{"compound": "monoclinic In₆GaAs₃Sb₄", "space_group": "Cm, No. 8", "method": "DFT-r2SCAN", "d_min(As–first shell) [Å]": 2.492, "maximum distance from As to its first-shell neighbors [Å]": 2.688}
{"compound": "tetragonal AgZnAsO₄", "space_group": "I4̄, No. 82", "system": "-0.75% equibiaxial strain in (001)", "method": "DFT-r2SCAN", "remark": "doubtful: two programs disagree under PBEsol", "d_min(As–first shell) [Å]": 1.693, "maximum distance from As to its first-shell neighbors [Å]": 1.693}